| formula | case | theory | remark | result |
|---|---|---|---|---|
| bare anatase TiO2(101) | surface Ti atom (bonded to 5 O, and to N of the adsorbate; 0.7 Å below the adsorbate-free surface's top heavy atom; one of 2 alike) beside intact adsorbed SiH(NMe2)3, coverage 0.86 per nm² | r2SCAN ΔSCF on r2SCAN+rVV10 geometries | its lab check passed, but had no case like this; at best metastable, as a reacted form is lower; less sure for a transition metal in a compound | Ti 2p3/2 CLS in the initial-state approximation, relative to the substrate peak -0.12 eV |
| ZrO2(-111) (monoclinic, clean surface) | Ti atom (in C9H21O3Ti; bonded to 3 O, and to 2 O of the surface) of reacted Ti(OiPr)4 (split into C9H21O3Ti (on O and Zr) and C3H7O (on Zr)), coverage 0.56 per nm² | r2SCAN ΔSCF on r2SCAN+rVV10 geometries | not checked against measurements; other products may be lower; less sure for a transition metal in a compound | initial-state part of the Ti 2p3/2 shift (relative to Ti bonded to 4 O in gaseous Ti(OiPr)4) 1.62 eV |